First-principles data

We ran LDA on a 2D sheet of brucite H2MgO2 [P-3m1] (layer number N = 1) and found that its electron affinity (EA) is 0.84 eV.
We ran GGA-PBE on a (11-20) film of AlN (about 11 Å thick, with Sc for the outermost Al) and found that its electron affinity (EA) is 1.74 eV.
When a (100) film of Ga2O3 (about 12 Å thick, with In for the outermost Ga) is calculated with GGA-PBEsol, the electron affinity (EA) is 4.64 eV.
We ran r²SCAN on a sheet of 2H-WTe2 [P63/mmc] (2 layers) and found that its electron affinity (EA) is 3.63 eV.
We ran GGA-PBEsol on the (110) surface of zinc-blende AlAs [F-43m] (18.1 Å film) and found that its electron affinity (EA) is 4.51 eV. As measured, AlAs (F-43m) has an electron affinity of 3.5 eV (approximate value).
When the (11-20) surface of Si3Ge2Sn [P3m1] (8.1 Å film, hydrogen-capped) is calculated with GGA-PBE, the electron affinity (EA) is 3.43 eV.
When a 2D sheet of Pt3Se2S4 is calculated with HSE06@PBE, the electron affinity (EA) is 4.25 eV.
We ran GGA-PBE on the (110) surface of zinc-blende InSb [F-43m] (6.9 Å film) and found that its electron affinity (EA) is 4.40 eV. As measured, it has an electron affinity of 4.59 eV (single crystal, (110) face, photoelectric threshold minus gap).
When the (010) facet of MgSnO2 [P21/m] (film thickness 3.5 Å) is calculated with AM05, the electron affinity (EA) is 2.71 eV.
We ran GGA-PBEsol on the (11-20) facet of TlSbPBr [R3m] (film thickness 4.0 Å) and found that its electron affinity (EA) is 3.63 eV.
We ran LDA on the (11-20) facet of AlBN2 [P3m1] (film thickness 5.7 Å) and found that its electron affinity (EA) is 3.07 eV.
We ran PBE+D3(BJ) on a sheet of In2SeS [R3m] (4 layers) (remark: doubtful) and found that its electron affinity (EA) is 5.21 eV.
When the (11-20) facet of CaCdAsBr [P-6m2] (film thickness 4.8 Å) is calculated with GGA-PBEsol, the electron affinity (EA) is 2.85 eV.
We ran HSEsol on the (100) facet of rutile TiO2 [P42/mnm] (film thickness 6.9 Å) and found that its electron affinity (EA) is 5.24 eV. In experiments on TiO2 (rutile, P42/mnm), the electron affinity is 4 eV.
When the (110) facet of CdTe (film thickness 11.7 Å) is calculated with LDA, the electron affinity (EA) is 4.43 eV. In experiments on CdTe (zinc blende, F-43m), the electron affinity is 4.28 eV (300 K).
We ran GGA-PBEsol on the (11-20) facet of NaTaN2 [R-3m] (film thickness 7.8 Å) and found that its electron affinity (EA) is 2.87 eV.
We ran RPBE+D3 on the (11-20) facet of EuGe2-type SrGe2 (film thickness 4.1 Å) and found that its electron affinity (EA) is 3.44 eV.
We ran PBE+D3(BJ) on a 2D sheet of P-Cu2WS4 (2 monolayers) and found that its electron affinity (EA) is 4.16 eV.
We ran GGA-PBE on a sheet of PbICl (remark: doubtful) and found that its electron affinity (EA) is 3.83 eV.
We ran HSE06@PBE on the (10-10) facet of wurtzite AlSb (film thickness 15.1 Å) and found that its electron affinity (EA) is 3.62 eV. In the lab, AlSb (zincblende, F-43m) shows an electron affinity of 3.64 eV (300 K).
We ran GGA-PBE on the (110) facet of Al3PN2 [Cmc21] (film thickness 15.1 Å) and found that its electron affinity (EA) is 3.30 eV.
We ran r²SCAN on the (11-20) surface of InAl4Sb5 [R3m] (8.9 Å film) and found that its electron affinity (EA) is 4.02 eV.
We ran GGA-PBEsol on the (11-20) facet of InGa4P5 [R3m] (film thickness 3.9 Å) and found that its electron affinity (EA) is 3.79 eV.
We ran revPBE+D3(BJ) on a 2D sheet of BiSbSeTe2 [R3m] (layer number N = 1) (remark: doubtful) and found that its electron affinity (EA) is 4.18 eV.
We ran GGA-PBEsol on the (110) facet of chalcopyrite NaPN2 [I-42d] (film thickness 10.5 Å) and found that its electron affinity (EA) is 2.28 eV.
When a sheet of MoSSe is calculated with GGA-PBEsol (remark: doubtful), the electron affinity (EA) is 3.79 eV.
We ran optB88-vdW on a 2D sheet of InSbTe3 [R3m] (2 monolayers) (remark: doubtful) and found that its electron affinity (EA) is 4.67 eV.
We ran r2SCAN+D3(BJ) on a 2D sheet of 3R-GaSe (2 monolayers) and found that its electron affinity (EA) is 3.79 eV. In the lab, GaSe (phase not stated) shows an electron affinity of 3.35 eV.
When the (11-20) facet of CuPt-ordered In2PAs (film thickness 8.5 Å) is calculated with GGA-PBE, the electron affinity (EA) is 4.00 eV.
We ran GGA-PBE on the (100) facet of rutile GeO2 (film thickness 9.0 Å) and found that its electron affinity (EA) is 6.39 eV.
We ran GGA-PBEsol on the (110) facet of Cs2SiF6 [Fm-3m] (film thickness 6.3 Å) and found that its electron affinity (EA) is 1.22 eV.
When the (100) surface of Pb6S3SeTe2 [C2/m] (19.8 Å film) is calculated with HSE, the electron affinity (EA) is 3.90 eV.